Cu5Pd2Si (Pbam)
functional: DFT-r2SCAN
electrons per atom (filled shells, Pd 4d): 9.4
band centre from the Fermi level (filled shells, Pd 4d): -4.01 eV
electrons per atom (filled shells, Cu 3d): 9.8
band centre from the Fermi level (filled shells, Cu 3d): -2.95 eV
electrons per atom (filled shells, Si 3p): 3.0
band centre from the Fermi level (filled shells, Si 3p): -4.84 eV

Ba2CuTaS5 (Cmc21)
functional: DFT-r2SCAN
density: 5.21 g/cm³